Computed values

[r²SCAN] Si5C7 in P1, No. 1: mean bond length at the C site for 4-fold coordination = 1.818 Å
[PBEsol] Si5Ge2CSn2 in Imm2, No. 44: mean bond length at the C site for 4-fold coordination = 2.190 Å